Computed values

r²SCAN+rVV10 gives the reaction W-O + NH3 → W-NH2 + H-O of one molecule with one W-O bond in vitreous WO₃ (at one 1.69 Å bond picked as typical, with the attacked W bonded to 6 O, and the leaving O to 1 W, in the product) (remark: a learned potential made the glass; its cells are open ones, with large voids; the attacked bond doesn't fully break) an internuclear distance r between the attacked tungsten and the leaving oxygen of 1.87 angstrom, a W···N separation of the attacked centre and the guest molecule's N of 1.94 angstrom, a N(molecule)–H(transferred) distance of 2.36 angstrom and a distance d(O–H) between the leaving and transferred atoms of 0.98 angstrom.